Calculated properties

formula & symmetry & functional & result \\
\hline
MgAu$_6$Ge$_2$ & C2/m & r²SCAN & absolute value of the nuclear quadrupole coupling constant of germanium 26.9 MHz; highest Ge NQR frequency 4.48 MHz \\
TcICl$_3$ & Cc & r2SCAN+rVV10 & enthalpy of formation -0.82 eV/atom \\